Simulation summary

At the hybrid DFT (HSE06) level, ordered GaTe0.25S0.75 [#194] shows a theoretical least direct gap of 2.58 eV, a theoretical band gap with spin-orbit coupling of 2.53 eV, a density of 3.86 g/cm³ and an energy above competing phases of 26 meV/atom.
According to DFT (r2SCAN), Al1 O3 Ti6 [#194] has a magnetic moment of 0.00 μB/atom.